First-principles data

Task: estimate the PET-OMat-S (machine-learned potential) result for La2Ti4Co3Ir (Amm2).
Answer: arithmetic mean of the Voigt and Reuss shear moduli 25.38 GPa, E_VRH 70.06 GPa, maximum phonon frequency at Γ (simulation cell) 302.8 cm-1, mixing energy relative to LaTi2Ir2 and LaTi2Co2 in the I4/mmm structure 1.959 meV/atom, Voigt-Reuss-Hill Poisson ratio ν_VRH 0.380 and longitudinal sound speed in the polycrystalline material 4.181 km/s

Task: estimate the DD-RSH-CAM result for Cd2BeSSe2 (P3m1).
Answer: calculated bandgap energy 2.25 eV